Simulation summary

formula, functional, result
ATS-type GaPO4 with Ge and a proton, the DFT code (rVV10), NH3 binding energy 117 kJ/mol; H2O binding energy 65.2 kJ/mol; PH3 binding energy 46.0 kJ/mol; limiting pore aperture 6.0 Å
CHA-type AlPO4 with Mg and a proton, r2SCAN-D4, NH3 binding energy 168 kJ/mol; H2O binding energy 101 kJ/mol; PH3 binding energy 66.9 kJ/mol
"Ge-BPO4 (ATS, H⁺ form)", the DFT code (rVV10), NH3 binding energy 148 kJ/mol; H2O binding energy 78.4 kJ/mol; PH3 binding energy 68.5 kJ/mol; limiting pore aperture 5.2 Å